Calculated properties

rhombohedral La2AsTe (R-3m), +1% biaxial strain parallel to (11-20) / PET-OMat-S (machine-learned potential) / energy relative to the unstrained cell 2.110 meV/atom / mean in-plane stress, positive in tension 1.044 GPa
monoclinic BaTaNbO6 (Cm), -0.75% strain applied along the [001] axis / r²SCAN / energy relative to the unstrained cell 0.363 meV/atom / uniaxial stress, positive in tension -0.999 GPa
La3CuSnSe7 (P63), -3% uniaxial strain along [11-20] / r²SCAN / energy relative to the unstrained cell 4.209 meV/atom / uniaxial stress, positive in tension -1.572 GPa
Ta5Rh (P4/mmm), -2% biaxial strain in the (001) plane / HSE12 (remark: doubtful) / energy relative to the unstrained cell 13.00 meV/atom
MgCd2Be2Te5 (I-4m2), +2.25% shear strain between [001] and [110] / mBEEF / energy relative to the unstrained cell 1.267 meV/atom / shear stress 0.584 GPa
cubic PdSn2 (Fm-3m), +3% strain applied along the [001] axis / MS0 (remark: doubtful) / energy relative to the unstrained cell 5.440 meV/atom
orthorhombic La2Pt4ZnAg3 (C222), +1% biaxial strain parallel to (100) / SevenNet-l3i5 (machine-learned potential) / energy relative to the unstrained cell 1.957 meV/atom / mean in-plane stress, positive in tension 1.499 GPa
Ag2HgGeTe4 (I-42m), +1.5% biaxial strain in the (100) plane, other dimensions held / optPBE-vdW / energy relative to the unstrained cell 3.451 meV/atom / mean in-plane stress, positive in tension 1.097 GPa
zinc-blende ZnTe, +1.5% strain applied along the [111] axis / bond-order (force field) / energy relative to the unstrained cell 1.297 meV/atom / uniaxial stress, positive in tension 1.007 GPa
trigonal MgZrTeO6 (P312), (11-20) in-plane biaxial strain of +3%, no out-of-plane cell relaxation / r²SCAN / energy relative to the unstrained cell 15.74 meV/atom / mean in-plane stress, positive in tension 6.245 GPa
monoclinic Mg2Cd4TeSSe4 (C2/m), -2.25% biaxial strain parallel to (001) / SevenNet-l3i5 (machine-learned potential) / energy relative to the unstrained cell 7.527 meV/atom / mean in-plane stress, positive in tension -2.356 GPa
triclinic Mg6SO3Se2 (P1), +2% biaxial strain parallel to (100) / PBEsol / energy relative to the unstrained cell 5.535 meV/atom / mean in-plane stress, positive in tension 2.548 GPa